Computed values

bare Si(100), with buckled dimers (p(2×2)), band of the skeletal bend at CH bonded to two C and Hf (the lower in wavenumber of 2 such; 2 modes per cell) at the reacting site after the step HfCp(NMe2)3 → Hf(C5H5)(NMe2)2* + NMe2*, 1.2 nm² cell
functional: rev-vdW-DF2
remark: the product may have lower forms
intensity-weighted average harmonic wavenumber: 600 cm-1

amorphous mixed oxide of indium, gallium and zinc in the atomic proportions 1:3:6, O atom (neighbours Zn at 1.93 Å (which has 4 O), Zn at 1.96 Å (4 O), Zn at 1.99 Å (4 O), Zn at 2.04 Å (4 O)), pristine, quenched model 6, 1 eV broadening, energies calibrated against the measured ZnO peak
functional: LAK with a full core hole on r2SCAN geometries
remark: such values missed their lab check; a learned potential made the glass
oxygen K-edge XAS onset (0.25 Mb cross-section threshold): 532.27 eV
intensity-weighted mean energy of the O K-edge absorption (528–548 eV): 538.77 eV
1st peak energy in O K-XANES (of 3 peaks): 534.2 eV
photon energy of O K-edge absorption peak 2 of 3: 540.4 eV
O K-edge absorption peak energy (3rd of 3 peaks): 543.4 eV

Janus monolayer of TaOBrI (NbOI<sub>2</sub>-type) with Br facing up and I facing down, polar input structure, geometry optimized
functional: HSE06 on r2SCAN+rVV10 geometries
remark: not checked against measurements; it has no polar well
computed energy gap: 1.81 eV

the reaction HBr* → Br* + H* on Si-terminated tetragonal MoSi2(112) precovered with 6.5 Br per nm², 1.24 nm² cell
functional: rev-vdW-DF2
remark: this method missed its lab check on clean surfaces' barriers; the layer has a lower arrangement that the search missed; the surface itself rearranges
energy of the activated complex relative to the reactant in the gas phase: 0.13 eV
ΔΔE_TS (covered − clean, each vs. gas phase): 0.39 eV

AlH(CH<sub>3</sub>)/acac-covered RuAl(100) (Al-terminated, 2.5 acac/nm²), 1.61 nm² cell, acac: acetylacetonate
functional: r2SCAN+rVV10//rev-vdW-DF2
remark: the same calculation in rev-vdW-DF2 missed its lab check on clean surfaces
energy of formation from Al(s) and CH<sub>4</sub>(g): -0.89 eV

WH<sub>3</sub>Cl<sub>2</sub> + H<sub>2</sub> → WH<sub>4</sub>Cl + HCl (gas-phase protonolysis)
functional: ωB97X-D3(BJ)
reaction entropy change ΔS at 298 K and a pressure of 1 bar: 28.5 J/(mol K)
change in zero-point energy on reaction: 4.0 kJ/mol

ferroelectric orthorhombic HfO<sub>2</sub>, hafnium-site titanium (TiHf), charge -2, spin 1, about C1 symmetry, nucleus: Hf with 7 O at 2.06 to 2.22 Å, 3.45 Å from the atom with the most spin
functional: HSE06
remark: hardly checked against measurements for such a metal; the electron may be partly the host's own; the isotropic part lacks core polarization
¹⁷⁷Hf Fermi contact hyperfine interaction: 3.81 MHz
¹⁷⁷Hf anisotropic hyperfine parameter b (A∥ = a + 2b): -0.14 MHz

amorphous mixed oxide of indium, gallium and zinc in the atomic proportions 5:1:6, O atom (bonded to 2 In and 2 Ga; 3.56 Å from the defect) at an O vacancy (charge 0; the missing O was bonded to 3 In; nearest metals In at 1.5 Å, In at 2.2 Å, In at 2.6 Å, In at 3.5 Å and Zn at 3.5 Å)
functional: r2SCAN
remark: not checked against measurements; a learned potential made the glass; includes a lasting rearrangement of the glass; with the core hole its sign may differ
O 1s BE shift (initial state only) vs. mean O BE of the defect-free film: 0.79 eV
initial-state chemical shift of the O 1s XPS binding energy from the same atom's defect-free value: -0.14 eV

vacancy-compensated Y-doped Pca2₁ ZrO<sub>2</sub>, Y on 12.5% of cation sites and vacancies on 3.12% of O sites, (111) film, +2% biaxial strain, Zr<sub>28</sub>Y<sub>4</sub>O<sub>62</sub> SQS cell, homogeneous polarization switching via the tetragonal phase
functional: r2SCAN+rVV10
remark: not checked against measurements; the polar phase is strongly distorted; a more distorted form of the stress-free polar phase is lower; the tetragonal structure is distorted; the reversed state isn't stable
barrier to the t-phase: 1.5 meV per formula unit

a shorted capacitor of wurtzite Ga0.67Sc0.33N (0001) between Ti-ended TiB2(0001) electrodes, 8 cation planes thick, ordered alloy with zigzag chains of the rarer cation, AlB2-type TiB2 strained to fit the film, single domain
functional: PBEsol on r2SCAN+rVV10 geometries
remark: not checked against measurements; the electrode is strained by up to 5.3%; an interface reacted; rough, as the potential in the film isn't linear
out-of-plane electric field E<sub>z</sub> inside the film (negative if antiparallel to P): 1.9 MV/cm

substitutional zinc on an tungsten site in a-W<sub>64</sub>B<sub>20</sub>N<sub>16</sub>, average over sites
functional: RPBE on r2SCAN geometries
remark: not checked against measurements; a learned potential made the glass
E<sub>sub</sub> (vs. bulk Zn and bulk W): 1.02 eV

the reaction Ni(iPr-amd)2* → Ni(CH3CH(CH3)NC(CH2)NCH(CH3)CH3)(iPr-amd)* + H* on Ni/Si-terminated NiSi(111) precovered with 3.9 I per nm², 1.54 nm² cell, iPr-amd: N,N'-diisopropylacetamidinate
functional: RPBE//rev-vdW-DF2
remark: the barrier may be too high, as the path starts above the reactants' lowest state
energy of the activated complex relative to the reactant in the gas phase: 2.40 eV